First-principles data

The reaction [C4H9O3P]H* + RuCp2 → [C4H9O3P]Ru(C5H5)* + CpH (RuCp2 = bis(cyclopentadienyl)ruthenium) at a full inhibitor layer of butylphosphonic acid (bound by BuPO3H2 → PC4H10O3* + ½ H2; 5.6 per nm²), less one molecule per cell, on clean TiN(100) (10 Pa gas pressure, 1.78 nm² cell) was studied in transition-state theory on rev-vdW-DF2//r²SCAN+rVV10 (remark: not checked against measurements; with estimated vibrations), where its log10 of the net rate per site in s⁻¹, ignoring competing reactions (150 °C) equals -28.7, its log10 of the net rate per site in s⁻¹, ignoring competing reactions (250 °C) equals -23.1 and its log10 of the net rate per site in s⁻¹, ignoring competing reactions (350 °C) equals -19.2.